Computed values

PtRu2(NH3)10Cl10 (space group #12) by r²SCAN+rVV10 => stiffness matrix element C44 2.1 GPa, stiffness matrix element C55 9.0 GPa, stiffness matrix element C66 5.7 GPa, stiffness matrix element C15 -1.9 GPa, stiffness matrix element C25 0.0 GPa, stiffness matrix element C35 -1.0 GPa